Calculated properties

| compound | space group | case | functional | result |
|---|---|---|---|---|
| Sn₂ZrS₆ | - | two-dimensional crystal | LDA | E_vac − E_VBM 6.71 eV |
| ZnFe₃Rb₂F₁₂ | C2/m | - | r²SCAN | total magnetic moment per atom 0.24 μB per atom |